Computed values

Al2O3 on the As-terminated (001) face of In0.5Ga0.5As, added F atom (bonded to 1 Al at 1.70 Å; 0.9 Å into the amorphous Al2O3 from the interface) at an As dangling bond (backed by one As, one Ga and one In) with added F (charge -2; at the interface) in a stack | HSE06 (remark: one small model of the interface; the alloy is an ordered stand-in; the passivant doesn't stay bonded at the defect; the defect has rebonded away from its first site) | intrinsic-atomic-orbital (IAO) charge of F (ground state): -0.60 e
nitrided SiO2 on (001) silicon, added F atom (bonded to 1 N at 1.40 Å; 2.4 Å into the amorphous SiO2 from the interface) at an N dangling bond (backed by two Si) with added F (charge 0; 2.1 Å into the amorphous SiO2 from the interface) in a stack | HSE06 (remark: one small model of the interface) | intrinsic-atomic-orbital (IAO) charge of F (ground state): -0.22 e
SiO2 on the polar planes of Al0.25Ga0.75N, added F atom (bonded to 1 Al at 1.67 Å; 0.8 Å into the amorphous SiO2 from the interface at the metal face (0001) of Al0.25Ga0.75N) at a Ga dangling bond (backed by three N) with added F (charge 0; at the interface at the metal face (0001) of Al0.25Ga0.75N) in a stack | HSE06 (remark: one small model of the interface; the passivant doesn't stay bonded at the defect; the defect has rebonded away from its first site) | intrinsic-atomic-orbital (IAO) charge of F (ground state): -0.57 e